Computed values

At the LAK on r2SCAN geometries level, an O atom (bonded to 2 In and 2 Zn at 1.94 to 2.59 Å) in amorphous InGaZnO4 (cooled at 270 K/ps) (defect-free, quenched sample 2) (remark: such values missed their lab check; a learned potential made the glass) shows a C_Q(¹⁷O) of 4.18 MHz.